Calculated properties

Compound & System & Theory & Remark & Bulk-referenced electron affinity (average of the two surfaces) [eV] \\
\hline
vacuum-separated HfO$_{2}$ (111) slab containing 10 cation layers and constructed from the monoclinic structure (space group P21/c) & pristine surface & one-shot HSE06 on r²SCAN+rVV10 orbitals and geometries & not checked against measurements; the k-mesh can miss a band edge & 2.37 \\
a free-standing (110) film of 8 cation layers cut from polar orthorhombic (Pca21) Hf0.5Zr0.5O2 & polar axis c, Hf and Zr in alternate planes, with 1 HCl taken up on each face per 37 Å² cell & one-shot HSE06 on r²SCAN+rVV10 orbitals and geometries & not checked against measurements; sensitive to the arrangement of H; the k-mesh can miss a band edge & 3.04 \\
a free-standing (-111) film of 5 cation layers cut from monoclinic (P21/c) ZrO2 & with 1 H2O taken up on each face per 44 Å² cell & one-shot HSE06 on r²SCAN+rVV10 orbitals and geometries & not checked against measurements; sensitive to the arrangement of H; the k-mesh can miss a band edge & 1.91 \\